DFT results

Task: estimate the r2SCAN+rVV10 result for HgTeI (C2/m).
Answer: ΔH_f -0.23 eV/atom